ordered Ga0.75Al0.25P (P-43m), point defect Pb_Ga, ordered alloy / DD-RSH-CAM / r_min(Pb–P), charge state q = +1 2.54 Å / off-center displacement of Pb (charge state +1) 0.00 Å / r_min(Pb–P), charge state q = 0 2.63 Å / off-center displacement of Pb (charge state 0) 0.01 Å / r_min(Pb–P), charge state q = -1 2.69 Å / off-center displacement of Pb (charge state -1) 0.34 Å